BiInSb2O8 (I-4, no. 82) by M06-SX -> computed lowest direct bandgap 4.070 eV